Simulation summary

crystal; case; functional; remark; quadrupole coupling C_Q of ¹¹⁵In [MHz]
InGaZnO₄ quenched into the amorphous state at 270 K ps⁻¹; "In atom (bonded to 5 O; 2.63 Å from the defect) at interstitial H (charge -1; as H on metal; nearest metals Ga at 1.6 Å, Ga at 2.0 Å, In at 2.6 Å, Zn at 3.5 Å and Zn at 3.5 Å)"; LAK on r2SCAN geometries; "such values missed their lab check, which had only other elements; a learned potential made the glass; usually not the lowest form at this charge"; 214